DFT results

At the r2SCAN level, orthorhombic ordered Mg0.25Cd0.75O [Cmmm, #65] shows an average volume of magnesium atoms by Bader partitioning of 5.0 Å³, an average volume of cadmium atoms by Bader partitioning of 13.6 Å³ and an average volume of oxygen atoms by Bader partitioning of 13.0 Å³.
At the r2SCAN level, Mn2Zn [Cmcm] shows an average volume of manganese atoms by Bader partitioning of 13.7 Å³ and an average volume of zinc atoms by Bader partitioning of 15.4 Å³.
According to r2SCAN, orthorhombic IrMnY [Imma, #74] has an average volume of yttrium atoms by Bader partitioning of 14.7 Å³, an average volume of manganese atoms by Bader partitioning of 14.6 Å³ and an average volume of iridium atoms by Bader partitioning of 24.6 Å³.
At the r²SCAN+rVV10 level, monoclinic La6SbAs2P3 [C2/m, #12] shows an average volume of lanthanum atoms by Bader partitioning of 23.0 Å³, an average volume of antimony atoms by Bader partitioning of 41.1 Å³, an average volume of arsenic atoms by Bader partitioning of 36.1 Å³ and an average volume of phosphorus atoms by Bader partitioning of 33.9 Å³.
At the r2SCAN level, orthorhombic Lu3O4Br [Cmcm, #63] shows an average volume of lutetium atoms by Bader partitioning of 12.7 Å³, an average volume of oxygen atoms by Bader partitioning of 14.7 Å³ and an average volume of bromine atoms by Bader partitioning of 32.7 Å³.
At the r2SCAN level, tetragonal Ce5Si3 [I4/mcm, #140] shows an average volume of cerium atoms by Bader partitioning of 23.9 Å³ and an average volume of silicon atoms by Bader partitioning of 26.8 Å³.
According to r2SCAN, tetragonal Ir2ErSi2 [I4/mmm, #139] has an average volume of erbium atoms by Bader partitioning of 14.7 Å³, an average volume of iridium atoms by Bader partitioning of 21.4 Å³ and an average volume of silicon atoms by Bader partitioning of 11.7 Å³.
At the r2SCAN level, YCo5P2 [Immm] shows an average volume of yttrium atoms by Bader partitioning of 13.6 Å³, an average volume of cobalt atoms by Bader partitioning of 11.6 Å³ and an average volume of phosphorus atoms by Bader partitioning of 14.1 Å³.